## GaF₃ (bulk) in R-3c, etch reaction GaF3(s) + 3 Hacnac(g) → Ga(acnac)3(g) + 3 HF(g) (acnac = 4-iminopent-2-en-2-olate)
r2SCAN+rVV10 results
net reaction energy per atom removed: 2.12 eV

## a-ZrF₄, reaction Zr* + 4 F* + 4 SiI4(g) → Zr vacancy + ZrI4(g) + 4 SiFI3(g) at a top Zr atom (originally bonded to 6 F), surface area of 1.39 nm² per cell
HSE06-D3(BJ)//r2SCAN+rVV10 results
remark: r2SCAN+rVV10 missed its lab check on which materials etch; one site of one small amorphous model
net reaction energy per atom removed: 1.98 eV